crystal, symmetry, case, functional, remark, result
"(2×2)-O/Ru(0001), 0.25 ML in hcp hollow sites", -, "band of the torsion of CH3 bonded to N (3 modes per cell) at the reacting site after the step Hf(NMe2)4 → Hf(NMe2)3* + NMe2*, 1.0 nm² surface cell", rev-vdW-DF2, such values missed their lab check in r2SCAN+rVV10; the product may have lower forms, harmonic freq. (intensity-weighted avg.) 325 cm^-1
bare monoclinic ZrO2(-111), -, "band of the Hf-Cl stretch of Cl bonded to Hf (one mode per cell) at the reacting site after the step HfCl4 → HfCl3* + Cl*, 1.3 nm² cell", r²SCAN+rVV10, "such values missed their lab check in r2SCAN+rVV10; the product may have lower forms; less sure, as it couples to atoms that were held", harmonic vibrational frequency 395 cm^-1
4H-silicon carbide, -, "(Cl_C–P_C) defect complex, 4H polytype, charge 0, Cs symmetry, local vibrational mode: the 3rd highest of 3, in a phonon gap", r²SCAN, "its lab check passed, but had no case like this", harmonic frequency 649 cm^-1
OH-terminated α-cristobalite SiO2(101) with 4.9 single Si-OH groups per nm², -, "band of the torsion of OH bonded to Si (the higher in wavenumber of 2 such; one mode per cell) at the reacting site after the step Hf-O-H* + GaMe3 → Hf-O-GaMe2* + CH4 (earlier: HfCl4 binds at O-H and loses Cl as HCl, then H2O replaces the grafted group's Cl with OH, releasing HCl (three times)), 1.6 nm² surface cell", rev-vdW-DF2, such values missed their lab check in r2SCAN+rVV10; the product may have lower forms, harmonic vibrational frequency 885 cm^-1
bare Al(111), -, "band of the symmetric Si-C stretch of CH3 bonded to Si (one mode per cell) at the reacting site after the step SiMe3* → SiMe2* + Me* (earlier: SiMe3(NMe2) dissociates at its bond to NMe2), 1.1 nm² cell", PBEsol, such values missed their lab check in r2SCAN+rVV10; the product may have lower forms, harmonic vibrational frequency 607 cm^-1
wurtzite gallium(III) nitride, P63mc, "(B_Ga–Ga_i) defect complex, charge +1, Cs symmetry, local vibrational mode: the 2nd highest of 2, in a phonon gap", PBEsol at r²SCAN's lattice, "its lab check passed, but had no case like this", harmonic frequency 481 cm^-1
pristine W(110) slab, -, "band of the antisymmetric deformation of CH3 bonded to Si and W (mixed with the umbrella of CH3 bonded to N; the higher in wavenumber of 2 such; 2 modes per cell) at the reacting site after the step SiMe3(NMe2) → SiMe3* + NMe2*, 1.1 nm² surface cell", rev-vdW-DF2, such values missed their lab check in r2SCAN+rVV10; the product may have lower forms, harmonic freq. (intensity-weighted avg.) 1413 cm^-1
"hydroxylated α-Al2O3(0001), with 15.3 bridging OH per nm²", -, "band of the O-H stretch of OH bonded to two Al (one mode per cell) at the reacting site after the step O-SiMe3* + AlMe3 → O-AlMe2* + SiMe4 (earlier: SiMe3(NMe2) binds at O-H and loses NMe2 as HNMe2), 1.4 nm² cell", rev-vdW-DF2, such values missed their lab check in r2SCAN+rVV10; the product may have lower forms, harmonic vibrational frequency 3727 cm^-1
cubic CaF2 (calcium fluoride), Fm-3m, "(H_i–H_i) defect complex, charge 0, D3d symmetry, local vibrational mode: the highest of 3, mainly a stretch of H-H", HSE06 at r²SCAN's lattice, -, harmonic frequency 4578 cm^-1
amorphous InGaZnO4 with 6.9 OH per nm², -, "band of the Si-C stretch of CH3 bonded to Si (mixed with the rock of CH3 bonded to Si; 2 modes per cell) at the reacting site after the step O-H* + O-SiMe2(NMe2)* → (O)2SiMe2* + HNMe2 (earlier: SiMe2(NMe2)2 binds at O-H and loses NMe2 as HNMe2), 1.2 nm² cell", rev-vdW-DF2, "such values missed their lab check in r2SCAN+rVV10; one small patch, and a learned potential made the glass; the product may have lower forms", harmonic freq. (intensity-weighted avg.) 648 cm^-1
cubic boron arsenide, -, "C_As center, charge -1, Td symmetry, local vibrational mode: the 2nd highest of 4, mostly of atoms other than the defect's C, 3-fold degenerate, in a phonon gap", r²SCAN, "its lab check passed, but had no case like this", "harmonic frequency 583 cm^-1; harmonic vibrational frequency (64-site supercell, single k-point) 581 cm^-1"
zincblende aluminum arsenide, F-43m, "O_As center, charge -1, Cs symmetry, local vibrational mode: the 2nd highest of 8", HSE06 at r²SCAN's lattice, -, "harmonic vibrational frequency (64-site supercell, single k-point) 457 cm^-1"
bare Cu(100), -, "band of the rock of CH3 bonded to N (the 3rd highest in wavenumber of 4 such; one mode per cell) at the reacting site after the step SiMe3(NMe2) → SiMe3* + NMe2*, 1.0 nm² cell", r²SCAN+rVV10, such values missed their lab check in r2SCAN+rVV10; the product may have lower forms, "harmonic vibrational frequency 1096 cm^-1; harmonic freq. (deuterated, H → D) 836 cm^-1"
pristine Mo(110) slab, -, "band of the in-plane vibration of H bonded to three Mo (the lower in wavenumber of 2 such; one mode per cell) at the reacting site after the step N2H4 → NHNH2* + H* (N2H4 dissociates at a bond to H), 1.1 nm² surface cell", rev-vdW-DF2, such values missed their lab check in r2SCAN+rVV10; the product may have lower forms, harmonic vibrational frequency 753 cm^-1
hexagonal La2O3, P-3m1, "Ge on La's site next to interstitial O, charge -1, C1 but nearly Cs symmetry, local vibrational mode: the 3rd highest of 5, mostly of atoms other than the defect's O", PBEsol at r²SCAN's lattice, "its lab check passed, but had no case like this; the structure may be metastable in r2SCAN; the structure changed as it relaxed", harmonic frequency 622 cm^-1
ordered Hf0.5Zr0.5O2, Pc, "(O_i–O_i) defect complex, polar orthorhombic phase, Hf and Zr in alternate (001) planes, charge +2, at a 3-fold site of O, C1 symmetry, local vibrational mode: the 3rd highest of 3, mainly a stretch of O-O", PBEsol at r²SCAN's lattice, "its lab check passed, but had no case like this; the structure may be metastable in r2SCAN", "harmonic vibrational frequency (96-site supercell, single k-point) 832 cm^-1"